DFT results

MgCd2SeSTe (space group Cm) by vdW-DF-cx (remark: doubtful: it includes the strain energy of another functional's geometry) -> formation energy referenced to the Imm2 phases of MgCd2S2Te and MgCd2Se2Te 1.096 meV per atom